Computed values

HSE06 gives the vacancy-O pair (VN–ON) in c-boron nitride (charge +1, spin 1/2, about Cs symmetry, nucleus: B with 4 N at 1.55 to 1.57 Å, 2.61 Å from the atom with the most spin, mean of 2 alike) (remark: this charge is never the stable one; in a test radical the isotropic part was over 25% off the all-electron value) an isotropic hyperfine parameter a for ¹¹B of 5.60 MHz and an axial part b of the boron-11 hyperfine tensor (where A∥ = a + 2b) of 0.67 MHz.